We ran DFT (r2SCAN) on NiZn2Al (space group P2/m, #10) and found that its net magnetization is 0.00 μB/atom. When Sr2ZnSiS5 (space group P4/nmm, #129) is calculated with DFT (r2SCAN), the net magnetization is 0.00 μB/atom. We ran DFT (r2SCAN) on CoIn2GaO6 (space group Amm2, #38) (remark: the magnetic order is undecided) and found that its net magnetization is 0.00 μB/atom. We ran DFT (r2SCAN) on LiCaAs (space group Pnma, #62) and found that its net magnetization is 0.00 μB/atom. We ran DFT (r2SCAN) on scandium orthoborate (ScBO3) (space group Cmcm, #63) and found that its net magnetization is 0.00 μB/atom. When aluminum orthotantalate (AlTaO4) (space group C2/m, #12) is calculated with DFT (r2SCAN), the net magnetization is 0.00 μB/atom. We ran r2SCAN+U+rVV10 on ZrV2O6 (space group P21/c, #14) and found that its net magnetization is 0.22 μB/atom. When ScSi2O6 (space group P-1) is calculated with DFT (r2SCAN) (remark: the magnetic order is undecided), the net magnetization is 0.06 μB/atom. When Mg2ZrAu (space group P3, #143) is calculated with DFT (r2SCAN), the net magnetization is 0.00 μB/atom. We ran DFT (r2SCAN) on Co5Ga8 (space group Pm-3m, #221) (remark: the magnetic order is undecided) and found that its net magnetization is 0.08 μB/atom. When Mn5SiO12 (space group Cmmm, #65) is calculated with r2SCAN+U, the net magnetization is 0.17 μB/atom. When lithium scandium oxide (LiScO2) (space group I41/amd, #141) is calculated with hybrid DFT (HSE06), the net magnetization is 0.00 μB/atom. When Ru2OsO6 (space group P42/mnm, #136) is calculated with DFT (r2SCAN), the net magnetization is 0.00 μB/atom. We ran DFT (r2SCAN) on Nb6Mn6GeSi5 (space group P-62m, #189) and found that its net magnetization is 0.28 μB/atom. When KBC2O6 (space group I-42d) is calculated with hybrid DFT (HSE06), the net magnetization is 0.00 μB/atom. We ran r2SCAN+U+rVV10 on FePdSbO5 (space group P-1, #2) (remark: the magnetic order is undecided) and found that its net magnetization is 0.00 μB/atom. We ran r2SCAN+rVV10 on Mg2OF2 (space group R-3m, #166) and found that its net magnetization is 0.00 μB/atom. When ZnScNb2N5 (space group P-1, #2) is calculated with DFT (r2SCAN), the net magnetization is 0.00 μB/atom. We ran r2SCAN+rVV10 on Cr2IrSe5 (space group C2/m) and found that its net magnetization is 0.68 μB/atom. When CuCl2 (space group I-42d) is calculated with r2SCAN+U, the net magnetization is 0.00 μB/atom. When La2TiO5 (space group P21/c, #14) is calculated with r2SCAN+U, the net magnetization is 0.00 μB/atom. When GaSnTaS5 (space group P-3) is calculated with r2SCAN+rVV10, the net magnetization is 0.00 μB/atom. We ran DFT (r2SCAN) on SrTa3Au (space group I4mm, #107) (remark: the magnetic order is undecided) and found that its net magnetization is 0.06 μB/atom. We ran DFT (r2SCAN) on Ba4Zn5Ge29 (space group F-43m, #216) and found that its net magnetization is 0.04 μB/atom. When HP3-silicon(IV) sulfide is calculated with vdW-DF-cx, the net magnetization is 0.00 μB/atom. When MnFe3B3 (space group Pnma, #62) is calculated with DFT (r2SCAN), the net magnetization is 1.22 μB/atom. When Gd2TaO5 (space group P63/mmc) is calculated with DFT (r2SCAN) (remark: the magnetic order is undecided), the net magnetization is 0.00 μB/atom. We ran DFT (r2SCAN) on TiTa2WReB4C3 (space group P3m1, #156) and found that its net magnetization is 0.00 μB/atom. When Pb7C2 (space group R-3m, #166) is calculated with DFT (r2SCAN), the net magnetization is 0.00 μB/atom. When CuMoTe2S6 (space group P2) is calculated with r2SCAN+rVV10, the net magnetization is 0.00 μB/atom. When Rb2PaCl6 (space group Fm-3m) is calculated with HSEsol, the net magnetization is 0.11 μB/atom. When Hf5B2 (space group Cmc21) is calculated with DFT (r2SCAN), the net magnetization is 0.00 μB/atom.